First-principles data

r²SCAN+rVV10//rev-vdW-DF2 gives the reaction Al(CH3)2* + RhCl(CO)2* → Al(CH3)2Cl* + Rh(CO)2* on Rh(111) (remark: the same calculation in rev-vdW-DF2 missed its lab check; the slab's lower magnetic state isn't used) an Ea relative to separately adsorbed reactants of 0.50 eV.
RPBE//rev-vdW-DF2 predicts that the reaction Mo(PhEt)2* + O* → Mo(PhEt)* + cyclo[C(CH2CH3)CHCH(O)CHCHCH]* on Mo(111) (PhEt: ethylbenzene) (remark: only an estimate, as no saddle converged) has an Ea relative to separately adsorbed reactants of 0.41 eV.
RPBE//rev-vdW-DF2 predicts that the reaction Ru(CH3)Cp(CO)2* + O* → Ru(CH3)(CO)2* + cyclo[CH(O)CHCHCHCH]* on Ru(0001) (remark: only an estimate, as no saddle converged) has an Ea relative to separately adsorbed reactants of 1.93 eV.
rev-vdW-DF2 gives the reaction CH₂CHC(O)CHCCC* + O* → CH₂CC(O)CHCCC* + OH* on the Ir(211) surface (remark: this method missed its lab check; the barrier may be far too high, as the path may not begin at the reactant's lowest pose) an Ea relative to separately adsorbed reactants of 2.24 eV.